compound	symmetry	theory	result
LiNdP4O12	C2/c	r2SCAN meta-GGA	Li-projected mean phonon frequency 401 cm^-1; Nd-projected mean phonon frequency 138 cm^-1; P-projected mean phonon frequency 643 cm^-1; O-projected mean phonon frequency 531 cm^-1
Ag2CdSnS4	Pmn21	r²SCAN+rVV10	Ag-projected mean phonon frequency 69 cm^-1; Cd-projected mean phonon frequency 94 cm^-1; Sn-projected mean phonon frequency 143 cm^-1; S-projected mean phonon frequency 248 cm^-1
Mn5Co	Cmmm	r2SCAN meta-GGA	Mn-projected mean phonon frequency 175 cm^-1; Co-projected mean phonon frequency 185 cm^-1
BaCuP	P-6m2	r2SCAN meta-GGA	average phonon frequency 147 cm^-1; first-moment Debye temperature 282 K; largest frequency gap in the phonon band structure 8 cm^-1; phonon zero-point energy E_ZP 27.3 meV/atom; specific heat capacity at constant volume c_V (T = 298 K) 0.307 kJ/(kg K)
CuNb2O6	P-1	r2SCAN meta-GGA	Cu-projected mean phonon frequency 195 cm^-1; Nb-projected mean phonon frequency 260 cm^-1; O-projected mean phonon frequency 447 cm^-1
Na2VOF4	C2/c	r²SCAN+U	Na-projected mean phonon frequency 191 cm^-1; V-projected mean phonon frequency 359 cm^-1; O-projected mean phonon frequency 416 cm^-1; F-projected mean phonon frequency 293 cm^-1
cubic perovskite CsCaH3	-	r2SCAN meta-GGA	Cs-projected mean phonon frequency 61 cm^-1; Ca-projected mean phonon frequency 167 cm^-1; H-projected mean phonon frequency 724 cm^-1
SrMnRhO6	P312	r2SCAN meta-GGA	average phonon frequency 365 cm^-1; first-moment Debye temperature 701 K; largest frequency gap in the phonon band structure 70 cm^-1; phonon zero-point energy E_ZP 67.9 meV/atom; specific heat capacity at constant volume c_V (T = 298 K) 0.496 kJ/(kg K)
La5Ni6In11	Cmmm	r2SCAN meta-GGA	La-projected mean phonon frequency 100 cm^-1; Ni-projected mean phonon frequency 140 cm^-1; In-projected mean phonon frequency 111 cm^-1
AgP2	P2_1/c	r2SCAN meta-GGA	Ag-projected mean phonon frequency 83 cm^-1; P-projected mean phonon frequency 303 cm^-1
MgBe2As2	P-3m1	r2SCAN meta-GGA	Mg-projected mean phonon frequency 193 cm^-1; Be-projected mean phonon frequency 410 cm^-1; As-projected mean phonon frequency 167 cm^-1
SrAu2O4	I41/a	r2SCAN meta-GGA	Sr-projected mean phonon frequency 134 cm^-1; Au-projected mean phonon frequency 158 cm^-1; O-projected mean phonon frequency 457 cm^-1
PdP3	Im-3	r2SCAN meta-GGA	Pd-projected mean phonon frequency 152 cm^-1; P-projected mean phonon frequency 299 cm^-1
MnGaAlSe4	I-4	r²SCAN+rVV10	Mn-projected mean phonon frequency 163 cm^-1; Ga-projected mean phonon frequency 177 cm^-1; Al-projected mean phonon frequency 313 cm^-1; Se-projected mean phonon frequency 149 cm^-1
SrNi2V2O8	R-3	r²SCAN+U	Sr-projected mean phonon frequency 81 cm^-1; Ni-projected mean phonon frequency 223 cm^-1; V-projected mean phonon frequency 417 cm^-1; O-projected mean phonon frequency 439 cm^-1
WTeSe	C2/m	r²SCAN+rVV10	W-projected mean phonon frequency 155 cm^-1; Te-projected mean phonon frequency 128 cm^-1; Se-projected mean phonon frequency 189 cm^-1